Computed values

hydrogen-terminated silicon (111) with one hydrogen atom on every surface atom, band of the rock of CH3 bonded to C (mixed with the C-C stretch of CH3 bonded to C; the higher in wavenumber of 2 such; 3 modes per cell) at the reacting site after the step Si-H* + Hf(NEtMe)4 → Si-Hf(NEtMe)3* + HNEtMe, 1.2 nm² cell / rev-vdW-DF2 (remark: not checked against measurements; the product may have lower forms) / integrated IR absorption intensity per cell, polarised along the surface normal 0.5 km/mol
low-cristobalite SiO2(101) (single-silanol coverage: 4.9 nm⁻²), band of the C-H stretch of CH bonded to two C and Hf (5 modes per cell) at the reacting site after the step O-H* + HfCp(NMe2)3 → O-Hf(C5H5)(NMe2)2* + HNMe2, 1.6 nm² cell / GGA-PBEsol (remark: not checked against measurements; the product may have lower forms; rough, from few k-points) / IR intensity per cell summed over both in-plane directions 21 km/mol